Computed values

According to DFT-r2SCAN, Fe6MnPdB4 in Amm2 has a theoretical density of 7.749 g/cm^3, a mean nearest-neighbor separation of 2.115 angstrom, a unit cell dimension a of 4.314 angstrom, a b of 7.302 angstrom, a c-axis length of 7.342 angstrom and an average distance between Mn and its 15 nearest neighbours of 2.519 angstrom. According to DFT-r2SCAN, monoclinic FrNbSSe3Tl2 in Cm has a theoretical density of 5.954 g/cm^3, a mean nearest-neighbor separation of 2.698 angstrom, a unit cell dimension a of 8.847 angstrom, a b of 11.72 angstrom, a c-axis length of 6.858 angstrom and an interaxial angle β in the conventional cell of 128.8 deg. At the DFT-r2SCAN level, cubic Ba2O6TaZr in Fm-3m shows a theoretical density of 7.475 g/cm^3, a mean nearest-neighbor separation of 2.216 angstrom, a unit cell dimension a of 8.297 angstrom and a mean distance d_avg of the 6 nearest atoms from the Zr site of 2.125 angstrom. At the DFT-r2SCAN level, Ti4N5 in I4/m shows a theoretical density of 4.743 g/cm^3, a mean nearest-neighbor separation of 2.037 angstrom, a unit cell dimension a of 6.661 angstrom, a c-axis length of 4.127 angstrom and an average distance from the N site to its first coordination shell of 2.077 angstrom. At the DFT-r2SCAN level, orthorhombic Al4Co4TaTi in Cmmm shows a theoretical density of 7.090 g/cm^3, a mean nearest-neighbor separation of 2.515 angstrom, a unit cell dimension a of 4.024 angstrom, a b of 16.56 angstrom, a c-axis length of 4.025 angstrom and an average distance between Ti and its 12 nearest neighbours of 2.841 angstrom. At the DFT-r2SCAN level, PbSn in Pmna shows a theoretical density of 7.010 g/cm^3, a mean nearest-neighbor separation of 2.896 angstrom, a unit cell dimension a of 4.743 angstrom, a b of 9.575 angstrom, a c-axis length of 6.800 angstrom and a mean distance d_avg of the 4 nearest atoms from the Pb site of 2.974 angstrom. At the DFT-HSE06 level, cristobalite-type AlO4P in I-4 shows a theoretical density of 2.112 g/cm^3, a mean nearest-neighbor separation of 1.555 angstrom, a unit cell dimension a of 5.088 angstrom, a c-axis length of 7.407 angstrom and a shortest Al nearest-neighbor distance of 1.734 angstrom. Experimentally, AlO4P (P3121) has a density of 2.57 g/cm³ (printed as specific gravity). According to DFT-r2SCAN, monoclinic Br2Hf2HgI2 in C2/m has a theoretical density of 7.089 g/cm^3, a mean nearest-neighbor separation of 2.940 angstrom, a unit cell dimension a of 19.57 angstrom, a b of 3.579 angstrom, a c-axis length of 6.529 angstrom and an interaxial angle β in the conventional cell of 95.76 deg. At the DFT-r2SCAN level, orthorhombic Al2SrTe4 in Cccm shows a theoretical density of 4.547 g/cm^3, a mean nearest-neighbor separation of 2.753 angstrom, a unit cell dimension a of 6.755 angstrom, a b of 11.86 angstrom, a c-axis length of 11.89 angstrom and a mean distance d_avg of the 2 nearest atoms from the Te site of 2.636 angstrom. At the DFT-r2SCAN level, cubic NNi4 (biaxially strained by -1.6% in the (001) plane) shows a theoretical density of 8.387 g/cm^3, a mean nearest-neighbor separation of 1.977 angstrom, a shortest Ni–X distance (X in the first shell) of 1.816 angstrom, a distance from Ni to its farthest first-shell neighbor of 2.605 angstrom and a lattice strain Δd/d0 of the (001) planes of 1.168 %. At the DFT-r2SCAN level, tetragonal ordered Cd0.5Mg0.5Se in P4/mmm shows a theoretical density of 5.582 g/cm^3, a mean nearest-neighbor separation of 2.797 angstrom, a unit cell dimension a of 3.956 angstrom, a c-axis length of 5.601 angstrom and a mean distance d_avg of the 6 nearest atoms from the Se site of 2.798 angstrom. According to DFT-PBEsol, tetragonal CoHf3 in P4/mmm has a theoretical density of 13.63 g/cm^3, a mean nearest-neighbor separation of 2.795 angstrom, a unit cell dimension a of 3.161 angstrom, a c-axis length of 7.245 angstrom and a mean distance d_avg of the 12 nearest atoms from the Hf site of 3.011 angstrom. At the DFT-r2SCAN level, monoclinic Ge6PbSi2Sn7 in Pm shows a theoretical density of 5.541 g/cm^3, a mean nearest-neighbor separation of 2.591 angstrom, a unit cell dimension a of 6.081 angstrom, a b of 4.312 angstrom, a c-axis length of 17.49 angstrom and an interaxial angle β in the conventional cell of 90.02 deg. At the DFT-r2SCAN level, trigonal CaF6W in P312 shows a theoretical density of 4.654 g/cm^3, a mean nearest-neighbor separation of 2.004 angstrom, a unit cell dimension a of 5.194 angstrom, a c-axis length of 5.159 angstrom and a mean distance d_avg of the 6 nearest atoms from the Ca site of 2.261 angstrom. According to DFT-r2SCAN, LuCuS2 in P-421m has a theoretical density of 6.489 g/cm^3, a mean nearest-neighbor separation of 2.472 angstrom, a unit cell dimension a of 6.161 angstrom, a c-axis length of 4.080 angstrom and a mean distance d_avg of the 6 nearest atoms from the Lu site of 2.661 angstrom. According to DFT-PBEsol, trigonal Al2MgPt9 in P-3m1 has a theoretical density of 17.30 g/cm^3, a mean nearest-neighbor separation of 2.717 angstrom, a unit cell dimension a of 5.499 angstrom, a c-axis length of 6.723 angstrom and a mean distance d_avg of the 12 nearest atoms from the Mg site of 2.760 angstrom. At the DFT-r2SCAN level, rhombohedral Au2In2PdSb in R3m shows a theoretical density of 10.41 g/cm^3, a mean nearest-neighbor separation of 2.726 angstrom, a unit cell dimension a of 4.549 angstrom, a c-axis length of 22.74 angstrom and a mean distance d_avg of the 4 nearest atoms from the Pd site of 2.864 angstrom. According to DFT-r2SCAN, monoclinic AuBr3IKRb in Pm has a theoretical density of 4.302 g/cm^3, a mean nearest-neighbor separation of 2.860 angstrom, a unit cell dimension a of 7.608 angstrom, a b of 4.462 angstrom, a c-axis length of 7.841 angstrom and an interaxial angle β in the conventional cell of 93.75 deg. According to DFT-r2SCAN, triclinic O3SiZn in P-1 has a theoretical density of 3.788 g/cm^3, a mean nearest-neighbor separation of 1.706 angstrom, a unit cell dimension a of 4.910 angstrom, a b of 5.193 angstrom, a c-axis length of 5.672 angstrom and a mean distance d_avg of the 5 nearest atoms from the Si site of 1.727 angstrom. When O3SiZn (ilmenite, R-3) is measured, the density is 5.253 g/cm³ (X-ray density, powder X-ray diffraction). At the r2SCAN+rVV10 level, tetragonal F2O2Te in P4/mmm shows a theoretical density of 3.658 g/cm^3, a mean nearest-neighbor separation of 1.852 angstrom, a unit cell dimension a of 3.734 angstrom, a c-axis length of 6.434 angstrom and a mean distance d_avg of the 4 nearest atoms from the Te site of 1.854 angstrom. At the DFT-r2SCAN level, trigonal N4Sc2Zr3 in P-3m1 shows a theoretical density of 5.896 g/cm^3, a mean nearest-neighbor separation of 2.257 angstrom, a unit cell dimension a of 3.228 angstrom, a c-axis length of 13.09 angstrom and an average distance from the Zr site to its first coordination shell of 2.271 angstrom. According to DFT-PBEsol, Ge-II has a theoretical density of 6.555 g/cm^3, a mean nearest-neighbor separation of 2.640 angstrom and an average distance between Ge and its 6 nearest neighbours of 2.709 angstrom. Experiment gives Ge (diamond, Fd-3m) a density of 5.327 g/cm³ (298 K). At the DFT-r2SCAN level, rhombohedral CdHfIn2O6 in R3 shows a theoretical density of 7.915 g/cm^3, a mean nearest-neighbor separation of 2.103 angstrom, a unit cell dimension a of 5.526 angstrom, a c-axis length of 14.68 angstrom and a mean distance d_avg of the 6 nearest atoms from the Hf site of 2.104 angstrom. At the DFT-PBEsol level, orthorhombic PS2Sc3 in Immm shows a theoretical density of 3.652 g/cm^3, a mean nearest-neighbor separation of 2.574 angstrom, a unit cell dimension a of 3.666 angstrom, a b of 5.178 angstrom, a c-axis length of 11.02 angstrom and a mean distance d_avg of the 6 nearest atoms from the Sc site of 2.593 angstrom.